crystal & case & method & remark & Cartesian force constant between the bond's two atoms (along the bond) [eV/Å²] \\
\hline
(10$\bar{1}$0) face of AlN whose topmost Al atoms each carry one NH$_{2}$ and whose topmost N atoms each carry one H & band of the N-H stretch of weakly hydrogen-bonded NH bonded to Al and Hf (one mode per cell) at the reacting site after the step N-H* + Hf(NMe2)4 → N-Hf(NMe2)3* + HNMe2, 0.9 nm² per periodic cell & r²SCAN+rVV10 & noisy force constants; the product may have lower forms & 38.2 \\